{"formula": "CoGaSe₃", "sg": "Pnma, no. 62", "xc": "r2SCAN meta-GGA", "mean Bader basin volume (Co) [Å³]": 10.7, "mean Bader basin volume (Ga) [Å³]": 14.6, "mean Bader basin volume (Se) [Å³]": 28.4}
{"formula": "cubic tricobalt tetraselenide", "xc": "r2SCAN meta-GGA", "mean Bader basin volume (Co) [Å³]": 11.6, "mean Bader basin volume (Se) [Å³]": 22.4}
{"formula": "Am₄N₅Y", "sg": "I4/m, no. 87", "xc": "r2SCAN meta-GGA", "mean Bader basin volume (Y) [Å³]": 13.4, "mean Bader basin volume (Am) [Å³]": 17.9, "mean Bader basin volume (N) [Å³]": 13.9}
{"formula": "Cr2AgAu9", "sg": "P4/mmm", "xc": "r2SCAN meta-GGA", "mean Bader basin volume (Cr) [Å³]": 11.4, "mean Bader basin volume (Ag) [Å³]": 15.3, "mean Bader basin volume (Au) [Å³]": 18.7}
{"formula": "Ca₄Mn₃O₁₀Ti", "sg": "P1, no. 1", "xc": "r2SCAN+U", "mean Bader basin volume (Ca) [Å³]": 12.2, "mean Bader basin volume (Mn) [Å³]": 9.9, "mean Bader basin volume (Ti) [Å³]": 8.4, "mean Bader basin volume (O) [Å³]": 14.6}
{"formula": "CaZnSnAs2", "sg": "Cmc21", "xc": "r2SCAN meta-GGA", "mean Bader basin volume (Ca) [Å³]": 14.7, "mean Bader basin volume (Zn) [Å³]": 15.6, "mean Bader basin volume (Sn) [Å³]": 29.4, "mean Bader basin volume (As) [Å³]": 31.9}
{"formula": "La2IrZn2", "sg": "C2/m", "xc": "r2SCAN meta-GGA", "mean Bader basin volume (La) [Å³]": 24.6, "mean Bader basin volume (Ir) [Å³]": 27.9, "mean Bader basin volume (Zn) [Å³]": 22.7}
{"formula": "Ag₂Ba₄Ga", "sg": "R-3m, no. 166", "xc": "r2SCAN meta-GGA", "mean Bader basin volume (Ba) [Å³]": 34.7, "mean Bader basin volume (Ag) [Å³]": 47.2, "mean Bader basin volume (Ga) [Å³]": 39.2}
{"formula": "TbTiSi", "sg": "P4/nmm", "xc": "r2SCAN meta-GGA", "mean Bader basin volume (Tb) [Å³]": 19.4, "mean Bader basin volume (Ti) [Å³]": 13.6, "mean Bader basin volume (Si) [Å³]": 29.4}
{"formula": "NbPt₄", "sg": "Imma, no. 74", "xc": "r2SCAN meta-GGA", "mean Bader basin volume (Nb) [Å³]": 11.8, "mean Bader basin volume (Pt) [Å³]": 17.0}
{"formula": "Al₃LaPd₂", "sg": "P6/mmm, no. 191", "xc": "r2SCAN meta-GGA", "mean Bader basin volume (La) [Å³]": 21.7, "mean Bader basin volume (Pd) [Å³]": 24.8, "mean Bader basin volume (Al) [Å³]": 13.4}
{"formula": "Bi₃Sr", "sg": "C2/m, no. 12", "xc": "r2SCAN+rVV10", "mean Bader basin volume (Sr) [Å³]": 21.6, "mean Bader basin volume (Bi) [Å³]": 39.0}